DFT results

4H-silicon carbide, S replacing C next to S replacing C; HSE06 hybrid DFT (remark: S_C–S_C(+4) may not be converged); net spin moment (charge +4): 0 μB
InGaZnO4 (space group P2/m), vacancy of Ga next to a vacancy of O, an ordered alloy; HSE06 hybrid DFT; net spin moment (charge 0): 1 μB; net spin moment (charge -1): 0 μB
hexagonal La2O3 (space group P-3m1), Ge on La's site next to N on O's site; HSE06 hybrid DFT (remark: some electrons of Ge_La–N_O(-4) may be the host's own); net spin moment (charge -4): 0 μB
silicon, O in an interstitial position; HSE06 hybrid DFT; net spin moment (charge 0): 0 μB
diamond-cubic Ge (space group Fd-3m), vacancy of Ge next to interstitial Li; HSE06 hybrid DFT (remark: the atom fills the vacancy); net spin moment (charge -2): 1 μB; net spin moment (charge -3): 0 μB
α-calcium fluoride, La replacing Ca next to La replacing Ca; HSE06 hybrid DFT (remark: another spin is within 0.1 eV); net spin moment (charge 0): 2 μB
α-Al2O3 (space group R-3c), Hf on Al's site next to Zn on Al's site; HSE06 hybrid DFT; net spin moment (charge +2): 2 μB; net spin moment (charge +1): 1 μB; net spin moment (charge 0): 0 μB; net spin moment (charge -1): 1 μB
β-Si3N4 (space group P63/m), Al on Si's site next to O on N's site; HSE06 hybrid DFT (remark: the host may rearrange around Al_Si–O_N(-2)); net spin moment (charge -2): 0 μB
quartz (silicon dioxide) (space group No. 154), Mg replacing Si next to C replacing Si; HSE06 hybrid DFT (remark: C_Si–Mg_Si(+2) can rearrange into a lower defect; the host may rearrange around C_Si–Mg_Si(+2); C_Si–Mg_Si can rearrange into a lower defect); net spin moment (charge +2): 2 μB
wurtzite BeO (space group P63mc), vacancy of Be next to a vacancy of O; HSE06 hybrid DFT; net spin moment (charge +1): 1 μB; net spin moment (charge 0): 0 μB; net spin moment (charge -1): 1 μB; net spin moment (charge -2): 0 μB
h-boron nitride, B monovacancy next to Mg replacing B; HSE06 hybrid DFT (remark: Mg_B–v_B(-4) may not be converged; Mg_B–v_B can rearrange into a lower defect); net spin moment (charge -4): 0 μB
hafnon (hafnium orthosilicate), N replacing O next to N replacing O; HSE06 hybrid DFT (remark: the host may rearrange around N_O–N_O(+3)); net spin moment (charge +3): 1 μB
antiferrodistortive strontium titanium oxide, Mg replacing Ti; HSE06 hybrid DFT (remark: sensitive to the host's soft mode; the perfect host can distort, which the reference lacks); net spin moment (charge -2): 0 μB
zinc telluride, Te monovacancy next to Cl replacing Te; HSE06 hybrid DFT (remark: the host may rearrange around Cl_Te–v_Te(+1)); net spin moment (charge +1): 0 μB
ordered Hf0.5Zr0.5O2 (space group No. 7), Si replacing Hf next to Al replacing Zr, ordered alloy; HSE06 hybrid DFT (remark: some electrons of Al_Zr–Si_Hf(-3) may be the host's own); net spin moment (charge -3): 0 μB
β-gallia, H in an interstitial position next to a Ga monovacancy; HSE06 hybrid DFT (remark: the host may rearrange around v_Ga–H_i(+1); v_Ga–H_i can rearrange into a lower defect); net spin moment (charge +1): 1 μB
carbon (space group No. 227), substitutional Sn impurity next to a substitutional P impurity; HSE06 hybrid DFT (remark: P_C–Sn_C(-1) may not be converged); net spin moment (charge -1): 0 μB
monoclinic hafnium dioxide (space group No. 14), N in an interstitial position next to Ti replacing Hf; HSE06 hybrid DFT (remark: Ti_Hf–N_i(+5) may not be converged; Ti_Hf–N_i can rearrange into a lower defect); net spin moment (charge +5): 0 μB
aluminum nitride, O replacing N next to Ca replacing Al; HSE06 hybrid DFT; net spin moment (charge +1): 1 μB; net spin moment (charge 0): 0 μB
wurtzite GaN (space group P63mc), Ca on Ga's site next to Ca on Ga's site; HSE06 hybrid DFT; net spin moment (charge -1): 1 μB; net spin moment (charge -2): 0 μB
magnesia, Mg monovacancy; HSE06 hybrid DFT (remark: another spin is within 0.1 eV); net spin moment (charge +2): 4 μB
tetragonal rutile stannic oxide, Nb replacing Sn next to Al replacing Sn; HSE06 hybrid DFT; net spin moment (charge +1): 1 μB; net spin moment (charge 0): 0 μB
baddeleyite (zirconium oxide), Nb replacing Zr next to Ga replacing Zr; HSE06 hybrid DFT (remark: the host may rearrange around Ga_Zr–Nb_Zr(+2)); net spin moment (charge +2): 2 μB
gallium(III) arsenide, S replacing As next to In replacing Ga; HSE06 hybrid DFT; net spin moment (charge +1): 0 μB